Computed values

With LAK on r²SCAN geometries, we obtain for an O atom (bonded to 2 In and 2 Zn at 1.95 to 2.24 Å) in amorphous InGaZnO4 (defect-free, quenched sample 3) (remark: such values missed their lab check; a learned potential made the glass) a ¹⁷O NMR quadrupolar coupling parameter C_Q of 1.80 MHz.